r²SCAN on r²SCAN+rVV10 geometries run on slab model of the orthorhombic Pca21 HfO₂ (010) surface (free-standing, 2 cation layers), polar axis [001], H₂O-covered surfaces (2 H₂O/26 Å² each) (remark: the same calculation in r2SCAN+rVV10 missed its lab check) finished: surface energy (mean of both faces, relative to the crystal and free H2O at 0 K) = -0.13 J/m², energy change from the bare film (per H2O taken up, negative if favorable) = -1.715 eV
r²SCAN+rVV10 run on M-phase (P21/c) ZrO₂ (111) film with 5 layers of metal ions and vacuum on both sides, 49 Å² surface cell, 2 × (one O swapped for 2 F) on each of the top and bottom faces (remark: not checked against measurements) finished: surface energy (mean of both faces, relative to the crystal and free HF and H2O at 0 K) = 0.12 J/m², energy relative to the bulk monoclinic (P21/c) phase and free HF and H2O at 0 K = 36.4 meV per cation, energy change from the bare film (per O replaced by 2 F, taking up HF and giving off H2O, negative if favorable) = -2.230 eV, magnitude of the difference between its faces' vacuum levels = 0.00 eV, change in ionisation energy from the bare film (from the bulk band edge, mean of both faces) = 1.26 eV
LDA on r²SCAN+rVV10 geometries run on a free-standing (100) film of 8 cation layers cut from polar orthorhombic (Pca21) Hf0.5Zr0.5O2, polar axis c, Hf and Zr in alternate planes, with 2 H2O taken up on each face per 26 Å² cell (remark: the same calculation in r2SCAN+rVV10 missed its lab check) finished: surface energy (mean of both faces, relative to the crystal and free H2O at 0 K) = -0.48 J/m², energy change from the bare film (per H2O taken up, negative if favorable) = -1.835 eV